cubic Hg1 Mg3 S4 in P-43m
functional: an optimally tuned hybrid (PBE-based, with a spin-orbit correction)
calculated Eg,dir − Eg,fund (OT hybrid functional): 0.00 eV

anatase TiO2 in I41/amd
functional: an optimally tuned hybrid (PBE-based)
calculated Eg,dir − Eg,fund (OT hybrid functional): 0.34 eV
tuned amount of Fock exchange in the short range: 20.6 %
second central moment of the Wannier function used in the tuning procedure: 1.12 Å²

Sr4Hf3O10 in I4/mmm
functional: an optimally tuned hybrid (PBE-based, with a spin-orbit correction)
calculated Eg,dir − Eg,fund (OT hybrid functional): 0.16 eV